Calculated properties

formula, space group, functional, result
AcMg3Sb3, R-3, r2SCAN+rVV10, Vzz at the Sb nucleus -4.01 ×10²¹ V/m²; EFG asymmetry (Sb) 0.97; size of the Sb NMR quadrupolar coupling CQ 52.6 MHz; Sb NQR frequency ν_NQR (highest line) 14.0 MHz
Ni2AgS3, No. 164, r²SCAN, ε1 at 633 nm 5.4; imaginary part of the dielectric function at 633 nm 22
HfSbH, No. 187, HSE06, calculated minimum direct energy gap 0.25 eV; calculated electronic band gap Eg with SOC included 0.00 eV
Cd(SH)I, Pmn21, HSE06, calculated Eg 2.32 eV
CoGeIrO6, P-31c, r2SCAN+U, electron DOS mass mde 2.6 m0; NC (300 K) 1.1e+20 cm^-3; CB1–CB2 separation within the CBM spin channel 0.00 eV; hole effective mass mh* 2.5 m0; DOS effective mass m*_DOS (holes) 2.9 m0; valence band effective density of states Nv at room temperature 1.2e+20 cm^-3
Cu2ScKP2, No. 164, r²SCAN, average net Bader charge per K atom 0.76 e; average net Bader charge per Sc atom 1.69 e; average net Bader charge per Cu atom -0.02 e; average net Bader charge per P atom -1.21 e
CoPb2TeO6, No. 148, r2SCAN+U shifted to the HSE06 gap, "lowest photon energy with direct absorption coefficient α_dir ≥ 1 μm⁻¹ 4.06 eV; calculated absorption onset relative to the band gap 0.70 eV; lowest photon energy with direct absorption coefficient α_dir ≥ 10 μm⁻¹ 4.37 eV; linear absorption coefficient (direct transitions, 589 nm) 0.00 per μm; maximum theoretical PV efficiency for a 0.5-micrometer-thick absorber (direct absorption only) 0.1 %"
TaSeS, No. 164, r2SCAN+rVV10, color coordinate L* 61; CIELAB a* 2; colour coordinate b* -3; chroma (C*ab) 4
Y2Rh3IrP4, P-4m2, r²SCAN, color coordinate L* 73; CIELAB a* 0.00; colour coordinate b* 3; chroma (C*ab) 3
Ga4ZnCa, No. 63, r²SCAN, hyperbolic window width 0.00 eV; absorptive part ε2 of the interband dielectric function averaged from 800 to 2500 nm 73
SnY6Ge2S3, No. 12, r²SCAN, ε1 at 633 nm 5.1; imaginary part of the dielectric function at 633 nm 9.7
Mn2Mg3Y4, No. 10, r²SCAN, average net Bader charge per Y atom 1.07 e; average net Bader charge per Mg atom -0.09 e; average net Bader charge per Mn atom -2.01 e